According to rev-vdW-DF2, RuO on Ru/Si-terminated RuSi(110) (CsCl prototype) has a shortest bond from adsorbate Ru to surface Si of 2.35 Å, a shortest bond from adsorbate Ru to surface Ru of 2.47 Å and a Ru-O bond length within the adsorbate of 1.69 Å.